Relaxed structures from a DFT study of interstitial H near the interface of amorphous Al2O3 on β-Ga2O3(-201)

They can include metastable forms and reference structures, such as a clean host or a free molecule. Learned potentials proposed many of the starting structures, and made any amorphous part.

A periodic cell (Al48Ga60HO162, net moment 1 μB), relaxed in r2SCAN:
271
Lattice="10.5862 0 0 0.3246 10.5813 0 0 0 25.3893" pbc="T T T"
Al 0.463 9.93 0.029
Ga 5.976 8.68 0.128
Ga 3.685 6.653 0.224
Ga 9.881 2.248 0.348
Ga 7.83 0.145 0.416
Ga 1.695 4.228 0.452
O 3.386 4.851 0.807
O 5.456 6.94 0.774
O 7.616 9.073 1.022
O 0.989 2.66 1.076
O 0.408 5.513 1.061
O 4.771 9.954 1.091
O 9.594 0.466 1.169
O 3.886 1.909 1.234
O 6.209 4.021 1.155
O 8.397 6.134 1.152
O 6.659 1.438 1.25
O 2.613 7.696 1.271
O 10.495 8.493 1.297
O 1.852 10.428 1.305
O 8.81 3.388 1.388
Ga 6.463 5.883 2.019
Ga 4.348 3.762 2.086
Ga 2.084 1.599 2.231
Ga 1.048 7.187 2.244
Ga 8.698 8.023 2.183
Ga 3.219 9.274 2.166
Ga 5.073 0.792 2.421
Ga 7.277 2.899 2.482
Ga 9.388 4.948 2.474
Ga 10.85 10.113 2.629
O 4.945 5.31 3.121
O 7.128 7.36 3.146
O 2.766 3.213 3.151
O 3.323 0.382 3.293
O 5.512 2.524 3.328
O 9.905 6.717 3.251
O 7.675 4.638 3.352
O 2.083 6.032 3.421
O 4.296 8.187 3.409
O 1.499 8.831 3.401
O 9.266 9.446 3.448
O 0.635 1.077 3.483
O 6.465 10.253 3.5
O 8.337 1.764 3.59
O 10.531 3.928 3.559
Ga 3.795 6.495 3.963
Ga 5.995 8.532 4.017
Ga 1.668 4.36 4.073
Ga 7.802 0.101 4.156
Ga 10.018 2.266 4.153
Ga 9.765 6.887 5.128
Ga 3.202 0.526 5.154
Ga 5.387 2.654 5.19
Ga 7.57 4.774 5.205
Ga 1.394 8.957 5.245
O 4.904 0.964 5.717
O 9.275 5.213 5.731
O 0.859 7.284 5.745
O 7.084 3.087 5.752
O 3.078 9.438 5.755
O 4.233 3.849 5.937
O 1.5 4.495 5.939
O 6.42 5.97 5.945
O 3.678 6.614 5.872
O 5.872 8.716 5.901
O 7.697 0.265 5.997
O 2.071 1.723 5.963
O 9.88 2.397 6
O 8.62 8.061 5.95
O 10.805 10.17 5.981
Ga 4.865 5.388 6.94
Ga 4.112 8.357 6.946
Ga 0.514 1.141 6.981
Ga 8.116 2.035 7.012
Ga 2.69 3.259 6.969
Ga 10.299 4.152 6.991
Ga 1.91 6.24 6.961
Ga 7.065 7.494 6.956
Ga 9.245 9.593 6.981
Ga 6.265 10.488 6.971
O 9.329 0.782 8.005
O 6.561 1.446 8.016
O 0.93 2.907 7.999
O 8.744 3.575 8.027
O 3.122 5.028 7.988
O 0.361 5.666 8.022
O 5.299 7.133 7.987
O 2.542 7.784 7.968
O 7.471 9.234 7.992
O 4.729 9.896 7.99
O 1.543 0.081 8.233
O 3.727 2.205 8.219
O 5.899 4.337 8.225
O 8.087 6.442 8.242
O 10.271 8.54 8.244
Ga 3.249 0.515 8.757
Ga 5.415 2.654 8.781
Ga 7.588 4.769 8.809
Ga 9.787 6.857 8.802
Ga 1.394 8.968 8.768
Ga 9.208 0.925 9.849
Ga 3.003 5.159 9.848
Ga 5.206 7.261 9.848
Ga 7.358 9.378 9.841
Ga 0.802 3.054 9.85
O 0.307 1.377 10.444
O 2.497 3.487 10.432
O 9.037 9.833 10.447
O 4.684 5.607 10.468
O 6.884 7.715 10.487
O 3.123 0.651 10.631
O 8.056 2.123 10.646
O 10.228 4.252 10.644
O 4.023 8.445 10.619
O 1.264 9.101 10.645
O 6.195 10.578 10.621
O 5.304 2.787 10.657
O 7.486 4.914 10.691
O 1.843 6.344 10.66
O 9.672 7.016 10.694
Ga 1.364 0.289 11.634
Ga 6.483 1.546 11.622
Ga 8.676 3.671 11.649
Ga 2.484 7.872 11.639
Ga 10.109 8.755 11.638
Ga 4.639 9.997 11.606
Ga 3.542 2.417 11.658
Ga 5.723 4.543 11.708
Ga 0.285 5.764 11.672
Ga 7.92 6.651 11.747
O 4.739 1.177 12.717
O 2.002 1.81 12.669
O 6.947 3.312 12.744
O 4.163 3.947 12.689
O 6.352 6.078 12.747
O 2.878 9.614 12.679
O 10.712 10.285 12.663
O 9.134 5.444 12.805
O 0.73 7.521 12.783
O 8.591 8.227 12.78
O 5.648 8.921 12.847
O 7.502 0.486 12.851
O 9.715 2.622 12.865
O 1.312 4.696 12.877
O 3.457 6.851 12.977
Ga 9.214 0.935 13.308
Ga 0.838 3.013 13.398
Ga 7.313 9.396 13.377
Ga 2.999 5.133 13.456
Ga 5.161 7.268 13.475
H 9.507 8.802 14.405
Al 2.808 9.748 14.44
Al 4.676 1.226 14.508
Al 6.89 3.384 14.528
Al 9.14 5.498 14.617
Al 0.758 7.494 14.554
O 6.305 1.765 15.013
O 4.46 10.171 14.961
O 8.54 3.877 15.117
O 0.21 5.932 15.139
O 1.298 0.251 15.158
O 9.091 0.956 15.167
O 0.75 2.927 15.239
O 5.672 4.529 15.216
O 2.223 8.237 15.191
O 10.028 8.71 15.236
O 2.892 5.056 15.277
O 5.341 7.377 15.331
O 7.285 9.476 15.25
O 3.538 2.316 15.363
O 8.028 6.692 15.358
Al 6.433 6.06 15.922
Al 1.881 1.729 16.012
Al 7.317 0.658 16.097
Al 4.076 3.901 16.104
Al 9.654 2.75 16.232
Al 5.546 9.058 16.171
Al 10.532 10.421 16.167
Al 1.373 5.122 16.468
Al 8.372 8.291 16.526
Al 2.355 8.307 17.01
O 5.67 0.123 17.07
O 0.107 1.386 17.133
O 7.991 2.199 17.103
O 10.479 4.173 17.208
O 8.772 10.133 17.184
O 1.495 6.777 17.337
O 3.955 9.061 17.277
O 2.653 4.154 17.439
O 6.934 5.245 17.401
O 6.721 8.089 17.37
O 1.012 9.458 17.404
O 2.606 1.03 17.548
O 5.099 3.509 17.668
O 9.307 7.197 17.704
Al 4.109 0.154 17.927
Al 6.973 3.39 18.102
Al 1.075 0.423 18.289
Al 8.212 5.929 18.379
Al 3.818 4.107 18.734
Al 0.329 7.404 18.705
Al 7.803 0.56 18.805
Al 10.217 4.091 18.941
O 8.463 4.237 18.989
Al 6.617 8.273 19.148
O 6.621 1.911 19.178
O 10.697 5.74 19.562
O 2.107 7.906 19.587
O 4.373 0.443 19.672
O 4.173 5.562 19.655
O 7.488 6.806 19.728
O 4.915 8.342 19.72
O 7.561 9.641 19.68
O 9.168 0.69 19.856
O 0.479 2.861 19.86
O 10.302 8.581 19.914
O 1.181 0.152 19.951
O 3.49 2.932 20.007
Al 3.605 7.173 20.12
Al 5.215 2.065 20.294
Al 1.946 3.062 20.835
Al 4.408 9.717 20.807
Al 10.537 1.268 20.906
Al 1.228 9.094 20.86
Al 9.059 9.608 20.864
O 5.816 3.719 20.967
Al 5.029 5.295 21.345
Al 0.325 5.814 21.318
Al 7.988 6.495 21.409
O 1.666 4.655 21.673
O 9.24 5.233 21.832
O 4.085 6.855 21.799
O 2.913 9.414 21.768
O 8.646 8.036 21.924
O 10.6 10.235 21.906
O 5.394 1.471 21.981
O 1.577 1.808 21.957
O 0.911 7.329 21.987
O 6.404 6.239 22.074
O 5.556 9.313 22.074
O 9.5 2.206 22.222
O 8.147 10.563 22.292
Al 6.168 0.066 22.748
Al 5.61 3.131 22.775
O 4.289 4.4 22.762
Al 5.483 7.643 22.833
Al 8.893 3.726 22.9
Al 9.259 0.647 23.218
Al 2.651 4.753 23.182
O 7.196 3.701 23.489
Al 3.104 9.406 23.567
Al 1.742 1.711 23.687
Al 0.984 7.367 23.731
Al 8.629 8.279 23.683
O 6.92 7.957 23.988
O 3.064 0.526 24.098
O 2.064 3.398 24.151
O 2.197 6.134 24.202
O 9.871 7.029 24.226
O 4.271 8.159 24.18
O 0.238 1.018 24.349
O 1.523 8.951 24.252
O 5.279 2.413 24.411
O 9.765 4.143 24.395
O 9.414 9.722 24.388
O 6.21 10.493 24.497
O 8.266 1.664 24.661
Al 4.498 0.963 25.152
Al 6.827 2.877 25.158
Al 9.591 5.647 25.295

A periodic cell (Al48Ga60HO162, charge +1), relaxed in HSE06:
271
Lattice="10.5862 0 0 0.3246 10.5813 0 0 0 25.3893" pbc="T T T"
Al 0.459 9.936 0.032
Ga 5.965 8.688 0.12
Ga 3.669 6.659 0.221
Ga 7.83 0.148 0.427
Ga 9.872 2.252 0.361
Ga 1.679 4.237 0.442
O 3.367 4.856 0.816
O 5.441 6.946 0.771
O 7.602 9.079 1.027
O 0.982 2.67 1.08
O 0.394 5.518 1.072
O 4.759 9.955 1.105
O 9.59 0.468 1.177
O 3.879 1.91 1.241
O 6.202 4.018 1.161
O 8.389 6.137 1.168
O 6.648 1.436 1.262
O 2.607 7.691 1.292
O 10.484 8.493 1.317
O 1.842 10.426 1.32
O 8.81 3.386 1.415
Ga 6.446 5.889 2.011
Ga 4.333 3.763 2.081
Ga 2.07 1.602 2.233
Ga 1.034 7.189 2.248
Ga 8.685 8.027 2.184
Ga 3.211 9.277 2.161
Ga 5.063 0.795 2.414
Ga 7.264 2.902 2.48
Ga 9.373 4.947 2.478
Ga 10.839 10.108 2.63
O 4.929 5.315 3.114
O 7.11 7.365 3.143
O 2.755 3.215 3.156
O 3.312 0.386 3.297
O 5.5 2.525 3.334
O 9.89 6.714 3.264
O 7.663 4.636 3.362
O 2.067 6.032 3.435
O 4.282 8.189 3.422
O 1.48 8.831 3.413
O 9.249 9.453 3.448
O 0.617 1.079 3.482
O 6.449 10.258 3.511
O 8.318 1.768 3.603
O 10.514 3.929 3.575
Ga 3.779 6.497 3.951
Ga 5.982 8.537 4.006
Ga 10.002 2.264 4.148
Ga 1.652 4.358 4.066
Ga 7.788 0.104 4.152
Ga 9.762 6.87 5.133
Ga 3.199 0.509 5.152
Ga 5.383 2.638 5.191
Ga 7.566 4.756 5.207
Ga 1.387 8.943 5.249
O 4.895 0.953 5.719
O 9.266 5.2 5.734
O 7.074 3.075 5.756
O 0.852 7.272 5.75
O 3.069 9.425 5.755
O 1.497 4.477 5.937
O 3.672 6.596 5.865
O 5.871 8.699 5.896
O 7.692 0.248 5.997
O 2.071 1.697 5.975
O 9.875 2.374 6.001
O 4.232 3.827 5.952
O 6.421 5.946 5.961
O 8.623 8.04 5.964
O 10.803 10.149 5.998
Ga 4.853 5.375 6.934
Ga 7.058 7.483 6.95
Ga 4.102 8.342 6.936
Ga 0.509 1.122 6.98
Ga 8.11 2.015 7.012
Ga 2.683 3.241 6.964
Ga 10.293 4.134 6.985
Ga 1.902 6.225 6.958
Ga 9.239 9.579 6.982
Ga 6.259 10.475 6.966
O 9.315 0.76 8.015
O 6.545 1.438 8
O 0.921 2.888 7.989
O 8.731 3.565 8.006
O 3.104 5.018 7.989
O 0.346 5.657 8.008
O 5.28 7.121 7.973
O 2.529 7.774 7.96
O 7.464 9.225 7.992
O 4.72 9.883 7.975
O 1.54 0.058 8.232
O 3.718 2.187 8.216
O 5.886 4.319 8.217
O 8.081 6.427 8.231
O 10.267 8.526 8.246
Ga 3.243 0.497 8.748
Ga 5.403 2.64 8.773
Ga 7.575 4.755 8.777
Ga 9.777 6.847 8.788
Ga 1.386 8.953 8.775
Ga 0.807 3.008 9.839
Ga 5.174 7.241 9.829
Ga 7.354 9.354 9.842
Ga 9.211 0.865 9.865
Ga 2.988 5.136 9.851
O 0.312 1.333 10.42
O 2.493 3.459 10.412
O 4.673 5.582 10.436
O 6.858 7.685 10.428
O 9.031 9.778 10.469
O 3.133 0.621 10.617
O 8.057 2.08 10.627
O 5.305 2.763 10.645
O 10.24 4.211 10.608
O 4.021 8.418 10.634
O 1.26 9.068 10.646
O 6.203 10.56 10.615
O 7.485 4.877 10.655
O 1.839 6.321 10.682
O 9.659 6.983 10.677
Ga 1.36 0.252 11.624
Ga 6.49 1.523 11.623
Ga 3.546 2.397 11.649
Ga 8.689 3.623 11.61
Ga 4.648 9.981 11.603
Ga 5.702 4.514 11.693
Ga 0.276 5.729 11.654
Ga 7.889 6.604 11.652
Ga 2.462 7.864 11.66
Ga 10.084 8.704 11.706
O 2.007 1.78 12.631
O 4.747 1.171 12.709
O 6.948 3.291 12.713
O 4.129 3.953 12.653
O 9.16 5.362 12.72
O 6.328 6.065 12.684
O 2.884 9.597 12.666
O 10.706 10.267 12.65
O 7.535 0.463 12.839
O 9.736 2.572 12.825
O 0.661 7.531 12.817
O 8.482 8.105 12.775
O 5.684 8.932 12.835
O 1.295 4.668 12.876
O 3.455 6.846 12.968
Ga 9.232 0.904 13.353
Ga 0.853 2.967 13.377
Ga 5.16 7.283 13.415
Ga 7.349 9.404 13.421
Ga 2.973 5.139 13.457
H 8.014 7.14 14.275
Al 2.823 9.722 14.429
Al 4.683 1.205 14.51
Al 6.913 3.344 14.499
Al 9.298 5.305 14.496
Al 0.555 7.647 14.634
O 4.474 10.144 14.933
O 6.316 1.745 14.985
O 8.587 3.8 15.043
O 8.022 6.512 15.027
O 1.342 0.265 15.131
O 0.216 5.961 15.129
O 9.127 0.967 15.2
O 0.765 2.916 15.212
O 5.679 4.484 15.166
O 2.161 8.251 15.171
O 2.911 5.051 15.271
O 5.431 7.38 15.272
O 7.308 9.505 15.281
O 3.556 2.306 15.365
O 9.993 8.781 15.463
Al 6.422 6.002 15.812
Al 1.895 1.737 16.022
Al 7.311 0.723 16.149
Al 4.078 3.894 16.103
Al 10.654 10.394 16.089
Al 9.67 2.712 16.221
Al 5.602 9.071 16.168
Al 1.394 5.152 16.464
Al 8.523 8.574 16.677
O 5.64 0.159 17.046
O 7.982 2.297 17.043
Al 2.363 8.315 16.977
O 0.149 1.383 17.11
O 10.496 4.173 17.186
O 3.982 9.039 17.245
O 7.031 5.306 17.272
O 1.517 6.789 17.348
O 8.684 10.285 17.321
O 2.674 4.16 17.427
O 6.804 8.155 17.369
O 1.079 9.487 17.437
O 2.625 1.034 17.55
O 5.136 3.606 17.665
O 9.32 7.255 17.701
Al 4.106 0.135 17.92
Al 6.998 3.428 18.074
Al 1.095 0.443 18.298
Al 8.22 5.995 18.345
Al 3.826 4.138 18.735
Al 0.363 7.427 18.72
Al 7.765 0.56 18.897
Al 10.205 4.117 18.919
O 8.449 4.294 18.956
O 6.614 1.945 19.155
Al 6.611 8.286 19.15
O 10.683 5.76 19.556
O 2.095 7.912 19.617
O 4.375 0.449 19.665
O 4.164 5.582 19.672
O 7.472 6.812 19.714
O 4.906 8.356 19.717
O 7.534 9.641 19.745
O 9.13 0.704 19.929
O 0.451 2.888 19.858
O 10.302 8.603 19.918
O 1.156 0.186 19.963
O 3.481 2.947 19.989
Al 3.597 7.191 20.139
Al 5.208 2.083 20.288
Al 1.931 3.077 20.818
Al 4.409 9.73 20.808
Al 10.522 1.285 20.928
Al 1.223 9.119 20.861
Al 9.061 9.608 20.897
O 5.797 3.727 20.974
Al 0.312 5.819 21.313
Al 5.017 5.305 21.355
Al 7.98 6.495 21.397
O 1.658 4.665 21.664
O 9.228 5.232 21.831
O 4.084 6.869 21.811
O 2.909 9.428 21.765
O 8.647 8.027 21.923
O 10.601 10.239 21.93
O 5.406 1.477 21.972
O 1.562 1.835 21.954
O 0.898 7.323 21.997
O 6.399 6.25 22.069
O 5.539 9.326 22.086
O 9.49 2.211 22.253
O 8.144 10.54 22.34
Al 6.157 0.071 22.759
Al 5.599 3.137 22.771
O 4.277 4.408 22.768
Al 5.479 7.654 22.832
Al 8.881 3.735 22.913
Al 9.257 0.65 23.235
Al 2.636 4.761 23.173
O 7.183 3.696 23.496
Al 3.099 9.412 23.562
Al 1.726 1.723 23.681
Al 0.973 7.373 23.733
Al 8.622 8.299 23.675
O 6.913 7.973 23.985
O 3.046 0.536 24.098
O 2.042 3.412 24.148
O 2.189 6.138 24.211
O 9.86 7.044 24.238
O 4.263 8.165 24.186
O 1.523 8.952 24.262
O 0.232 1.027 24.364
O 5.265 2.414 24.409
O 9.739 4.159 24.413
O 9.414 9.726 24.409
O 6.185 10.498 24.505
O 8.257 1.67 24.685
Al 4.481 0.97 25.148
Al 6.812 2.873 25.154
Al 9.58 5.665 25.302
